Simulation summary

We ran GGA-PBE on Cs3BiTe3 (cesium bismuth telluride) [Cmc21, no. 36] and found that its enthalpy of formation is -0.8 eV atom⁻¹.